{"compound": "ordered In0.5Al0.5Sb", "space_group": "R3m", "system": "uniaxially strained by -3% along [0001], zero transverse strain", "method": "GGA-PBE", "lowest optical phonon frequency at Γ (imaginary shown as negative) [1/cm]": 37.28}